Within ωB97X-D3(BJ), gaseous SnMe3(NMe2)⁺ (doublet, cation of: (dimethylamido)trimethyltin) is found to have a Sn-C distance (center to ligand) of 2.110 Å, a Sn-N distance of 2.201 Å, a C-Sn-C angle of 117 degrees, a smallest C-Sn-N angle of 99 degrees and a largest C-Sn-N angle of 102 degrees.
Within r²SCAN+rVV10, the reaction O-HfBr3* + NH3 → O-HfBr2(NH2)* + HBr (co-reactant's ligand exchange; following O-H* + HfBr4 → O-HfBr3* + HBr; the grafted Hf is bonded to one O and one OH of the surface) on α-cristobalite SiO2(101) with 4.9 single silanols per nm² (1.63 nm² cell) is found to have a lower bound on the transition state's imaginary frequency of 196 cm-1.